DFT results

Calculations on Mg2H3F (Cmcm) with r2SCAN with spin–orbit coupling yield a spin splitting of the valence band of 0.00 meV, a valence-band linear Rashba/Dresselhaus spin-splitting coefficient of 0.00 eV Å, a spin-splitting energy ΔE (CB) of 0.00 meV and a conduction-band spin-splitting coefficient α of 0.00 eV Å.

Calculations on Sr4AsBr5 (C2/m, monoclinic) with r2SCAN with spin–orbit coupling yield a spin splitting of the valence band of 0.00 meV, a valence-band linear Rashba/Dresselhaus spin-splitting coefficient of 0.00 eV Å, a spin-splitting energy ΔE (CB) of 0.00 meV and a conduction-band spin-splitting coefficient α of 0.00 eV Å.

With r2SCAN with spin–orbit coupling, we obtain for LaZnInSe3 (P21/m, monoclinic) a spin splitting of the valence band of 0.00 meV, a valence-band linear Rashba/Dresselhaus spin-splitting coefficient of 0.00 eV Å, a spin-splitting energy ΔE (CB) of 0.00 meV and a conduction-band spin-splitting coefficient α of 0.00 eV Å.

Calculations on LiCa2NpN4 (I4/mmm, tetragonal) with r2SCAN with spin–orbit coupling yield a spin splitting of the valence band of 0.00 meV, a valence-band linear Rashba/Dresselhaus spin-splitting coefficient of 0.00 eV Å, a spin-splitting energy ΔE (CB) of 0.00 meV and a conduction-band spin-splitting coefficient α of 0.00 eV Å.

With r2SCAN with spin–orbit coupling, we obtain for BaB2H6 (R3m, rhombohedral) a spin splitting of the valence band of 0.00 meV and a spin-splitting energy ΔE (CB) of 65 meV.

With r2SCAN with spin–orbit coupling, we obtain for CsRb2I3 (P-3m1, trigonal) a spin splitting of the valence band of 0.00 meV, a valence-band linear Rashba/Dresselhaus spin-splitting coefficient of 0.00 eV Å, a spin-splitting energy ΔE (CB) of 0.00 meV and a conduction-band spin-splitting coefficient α of 0.00 eV Å.

Calculations on Ag7Zr6F31 (R-3, rhombohedral) with r2SCAN with spin–orbit coupling yield a spin splitting of the valence band of 0.00 meV, a valence-band linear Rashba/Dresselhaus spin-splitting coefficient of 0.00 eV Å, a spin-splitting energy ΔE (CB) of 0.00 meV and a conduction-band spin-splitting coefficient α of 0.00 eV Å.

With r2SCAN with spin–orbit coupling, we obtain for Ca3AlP3 (P21/c, monoclinic) a spin splitting of the valence band of 0.00 meV, a valence-band linear Rashba/Dresselhaus spin-splitting coefficient of 0.00 eV Å, a spin-splitting energy ΔE (CB) of 0.00 meV and a conduction-band spin-splitting coefficient α of 0.00 eV Å.

Calculations on orthorhombic SiP2 (Pnma) with r2SCAN with spin–orbit coupling yield a spin splitting of the valence band of 0.00 meV, a valence-band linear Rashba/Dresselhaus spin-splitting coefficient of 0.00 eV Å, a spin-splitting energy ΔE (CB) of 0.00 meV and a conduction-band spin-splitting coefficient α of 0.00 eV Å.

With r2SCAN with spin–orbit coupling, we obtain for Ta3O6N (Cm, monoclinic) a spin splitting of the valence band of 12 meV, a spin-splitting energy ΔE (CB) of 0.00 meV and a conduction-band spin-splitting coefficient α of 0.06 eV Å.

With r2SCAN with spin–orbit coupling, we obtain for Na6O(AsO4)Br (F-43m, cubic) a spin splitting of the valence band of 9 meV and a spin-splitting energy ΔE (CB) of 0.00 meV.

With r2SCAN with spin–orbit coupling, we obtain for Y11Ta5O28 (Pm, monoclinic) a spin splitting of the valence band of 0.00 meV, a spin-splitting energy ΔE (CB) of 15 meV and a conduction-band spin-splitting coefficient α of 0.21 eV Å.

With r2SCAN with spin–orbit coupling, we obtain for CaBeO2 (P3121, trigonal) a spin splitting of the valence band of 0.00 meV and a spin-splitting energy ΔE (CB) of 0.00 meV.

With r2SCAN with spin–orbit coupling, we obtain for Mg2PdO4 (Cmmm, orthorhombic) a spin splitting of the valence band of 0.00 meV, a valence-band linear Rashba/Dresselhaus spin-splitting coefficient of 0.00 eV Å, a spin-splitting energy ΔE (CB) of 0.00 meV and a conduction-band spin-splitting coefficient α of 0.00 eV Å.

Calculations on CsPaP2 (R-3m) with r2SCAN with spin–orbit coupling yield a spin splitting of the valence band of 0.00 meV, a valence-band linear Rashba/Dresselhaus spin-splitting coefficient of 0.00 eV Å, a spin-splitting energy ΔE (CB) of 0.00 meV and a conduction-band spin-splitting coefficient α of 0.00 eV Å.

With r2SCAN with spin–orbit coupling, we obtain for NaYGeO4 (Pnma, orthorhombic) a spin splitting of the valence band of 0.00 meV, a valence-band linear Rashba/Dresselhaus spin-splitting coefficient of 0.00 eV Å, a spin-splitting energy ΔE (CB) of 0.00 meV and a conduction-band spin-splitting coefficient α of 0.00 eV Å.

With r2SCAN with spin–orbit coupling, we obtain for SrAl2O(BO3)2 (R32, rhombohedral) a spin splitting of the valence band of 0.00 meV and a spin-splitting energy ΔE (CB) of 0.00 meV.

With r2SCAN with spin–orbit coupling, we obtain for C2H7N5O4 (P21/c, monoclinic) a spin splitting of the valence band of 0.00 meV, a valence-band linear Rashba/Dresselhaus spin-splitting coefficient of 0.00 eV Å, a spin-splitting energy ΔE (CB) of 0.00 meV and a conduction-band spin-splitting coefficient α of 0.00 eV Å.

Calculations on Ca10V3O12(PO4)3F2 (P-6, hexagonal) with r2SCAN with spin–orbit coupling yield a spin splitting of the valence band of 0.00 meV and a spin-splitting energy ΔE (CB) of 0.00 meV.

Calculations on HfO2 (Pbcn, orthorhombic) with r2SCAN with spin–orbit coupling yield a spin splitting of the valence band of 0.00 meV, a valence-band linear Rashba/Dresselhaus spin-splitting coefficient of 0.00 eV Å, a spin-splitting energy ΔE (CB) of 0.00 meV and a conduction-band spin-splitting coefficient α of 0.00 eV Å.

Calculations on Mg3TeO6 (R-3, rhombohedral) with r2SCAN with spin–orbit coupling yield a spin splitting of the valence band of 0.00 meV, a valence-band linear Rashba/Dresselhaus spin-splitting coefficient of 0.00 eV Å, a spin-splitting energy ΔE (CB) of 0.00 meV and a conduction-band spin-splitting coefficient α of 0.00 eV Å.

Calculations on NaCa2ScCl8 (P2/m, monoclinic) with r2SCAN with spin–orbit coupling yield a spin splitting of the valence band of 0.00 meV, a valence-band linear Rashba/Dresselhaus spin-splitting coefficient of 0.00 eV Å, a spin-splitting energy ΔE (CB) of 0.00 meV and a conduction-band spin-splitting coefficient α of 0.00 eV Å.

Calculations on C14H14N2O2S (P-1) with r2SCAN with spin–orbit coupling yield a spin splitting of the valence band of 0.00 meV, a valence-band linear Rashba/Dresselhaus spin-splitting coefficient of 0.00 eV Å, a spin-splitting energy ΔE (CB) of 0.00 meV and a conduction-band spin-splitting coefficient α of 0.00 eV Å.

With r2SCAN with spin–orbit coupling, we obtain for Li2TaO3 (Fddd, orthorhombic) a spin splitting of the valence band of 0.00 meV, a valence-band linear Rashba/Dresselhaus spin-splitting coefficient of 0.00 eV Å, a spin-splitting energy ΔE (CB) of 0.00 meV and a conduction-band spin-splitting coefficient α of 0.00 eV Å.

With r2SCAN with spin–orbit coupling, we obtain for AgZn3InS5 (P1, triclinic) a spin splitting of the valence band of 0.00 meV and a spin-splitting energy ΔE (CB) of 0.00 meV.

Calculations on α-PbO2-type TiO2 with r2SCAN with spin–orbit coupling yield a spin splitting of the valence band of 0.00 meV, a valence-band linear Rashba/Dresselhaus spin-splitting coefficient of 0.00 eV Å, a spin-splitting energy ΔE (CB) of 0.00 meV and a conduction-band spin-splitting coefficient α of 0.00 eV Å.

With r2SCAN with spin–orbit coupling, we obtain for C20H23N3O7 (P1) a spin splitting of the valence band of 0.00 meV and a spin-splitting energy ΔE (CB) of 0.00 meV.

Calculations on BiCuO2 (P63/mmc, hexagonal) with r2SCAN with spin–orbit coupling yield a spin splitting of the valence band of 0.00 meV, a valence-band linear Rashba/Dresselhaus spin-splitting coefficient of 0.00 eV Å, a spin-splitting energy ΔE (CB) of 0.00 meV and a conduction-band spin-splitting coefficient α of 0.00 eV Å.

With r2SCAN with spin–orbit coupling, we obtain for Sr3Mg2P4 (C2/m) a spin splitting of the valence band of 0.00 meV, a valence-band linear Rashba/Dresselhaus spin-splitting coefficient of 0.00 eV Å, a spin-splitting energy ΔE (CB) of 0.00 meV and a conduction-band spin-splitting coefficient α of 0.00 eV Å.

With r2SCAN with spin–orbit coupling, we obtain for C10H12AgF3N2O2 (P-1, triclinic) a spin splitting of the valence band of 0.00 meV, a valence-band linear Rashba/Dresselhaus spin-splitting coefficient of 0.00 eV Å, a spin-splitting energy ΔE (CB) of 0.00 meV and a conduction-band spin-splitting coefficient α of 0.00 eV Å.

With r2SCAN with spin–orbit coupling, we obtain for FePtAs6 (C2/m, monoclinic) a spin splitting of the valence band of 0.00 meV, a valence-band linear Rashba/Dresselhaus spin-splitting coefficient of 0.00 eV Å, a spin-splitting energy ΔE (CB) of 0.00 meV and a conduction-band spin-splitting coefficient α of 0.00 eV Å.

With r2SCAN with spin–orbit coupling, we obtain for C12H14N2O (P-1, triclinic) a spin splitting of the valence band of 0.00 meV, a valence-band linear Rashba/Dresselhaus spin-splitting coefficient of 0.00 eV Å, a spin-splitting energy ΔE (CB) of 0.00 meV and a conduction-band spin-splitting coefficient α of 0.00 eV Å.